Computed values

formula; space group; theory; remark; result; experiment
Ba2FeTaO6; Fm-3m, #225; GGA-PBE; doubtful: the gap is so narrow that the bands may be inverted; electron effective mass 0.73 m_e; -
MgO; F-43m; MACE-MPA-0 (machine-learned potential); -; "longitudinal speed of sound in a polycrystal 8.141 km/s; transverse speed of sound in a polycrystal 4.320 km/s; elastic Debye temperature 624.4 K"; "MgO (Fm-3m): Debye temperature 950 K (from elastic constants, approximate value); MgO (periclase, Fm-3m): longitudinal speed of sound 9.68 km/s (298 K, isotropic average from elastic moduli); MgO (rock salt, Fm-3m): transverse speed of sound 6.05 km/s (polycrystal)"